Calculated properties

formula, space group, functional, mean distance from the Cd site to its first shell of neighbours [Å]
Cd₄Pd₂CaSrSi₂, No. 5, r2SCAN, 2.744